Calculated properties

Cd4GeSTe4 [#107] | SevenNet-0 (machine-learned potential) (remark: without LO-TO splitting) | ω_max(Γ): 282 cm-1
MoRu4Cu [#97] | PET-OMat-S (machine-learned potential) (remark: without LO-TO splitting) | ω_max(Γ): 337 cm-1
Sn2Cd3Se2Te3 [#166] | PET-OMat-S (machine-learned potential) (remark: without LO-TO splitting) | ω_max(Γ): 150 cm-1
Pt5Al6 [#71] | PBEsol (remark: without LO-TO splitting) | ω_max(Γ): 360 cm-1
TaNi6As [#123] | MACE-MPA-0 (machine-learned potential) (remark: without LO-TO splitting) | ω_max(Γ): 234 cm-1
Ti3NbRu3Co [#99] | MACE-MPA-0 (machine-learned potential) (remark: without LO-TO splitting) | ω_max(Γ): 325 cm-1
NiAgPt5 [#160] | EAM (force field) (remark: without LO-TO splitting) | ω_max(Γ): 224 cm-1
Hf3Ga5 [#47] | SevenNet-l3i5 (machine-learned potential) (remark: without LO-TO splitting) | ω_max(Γ): 204 cm-1
CsCl-type MgY | PBEsol (remark: without LO-TO splitting) | ω_max(Γ): 229 cm-1
CdAl2O4 [#160] | SevenNet-0 (machine-learned potential) (remark: without LO-TO splitting) | ω_max(Γ): 785 cm-1
MnFe2PdCo2 [#99] | PBEsol (remark: doubtful: it relaxed to a cell whose proportions differ from the given one's by over 8%; without LO-TO splitting) | ω_max(Γ): 293 cm-1
C5H5NO3S [#14], 2 GPa | rVV10 (remark: without LO-TO splitting) | ω_max(Γ): 3199 cm-1
CdSeO4 [#31] | PBEsol (remark: without LO-TO splitting) | ω_max(Γ): 858 cm-1
H4CrNBr3 [#173] | PET-OMat-S (machine-learned potential) (remark: without LO-TO splitting) | ω_max(Γ): 3315 cm-1
Cr4GeC2As [#187] | MACE-MPA-0 (machine-learned potential) (remark: without LO-TO splitting) | ω_max(Γ): 459 cm-1
MoW2Ge [#40] | PET-OMat-S (machine-learned potential) (remark: without LO-TO splitting) | ω_max(Γ): 283 cm-1